Calculated properties

At the rev-vdW-DF2 level, TaCl adsorbed on Si-terminated TaSi2(10-12) precovered with 5.2 Cl per nm² (1.53 nm² cell) (remark: this method missed its lab check on clean surfaces; the layer rearranges into a higher form than its reference, and a lower one may exist) shows an E_form (ref. Ta(s), HCl(g), H2(g)) of -1.32 eV and a ΔΔE_ads vs. clean surface (positive = weaker binding) of 0.36 eV.
At the DD-PBE0 level, the N_O defect in a-In-Zn-O (In/Zn = 1/2) (on an O site originally bonded to Zn (1.94 Å), In (2.17 Å), In (2.17 Å), Zn (2.32 Å), EF at the CBM, referenced to ½N2 and ½O2) (remark: a learned potential made the glass; not checked against measurements, and a related check on crystals missed; a single hole may be bound too weakly; one site in one model) shows a formation energy at charge 0 of 4.68 eV.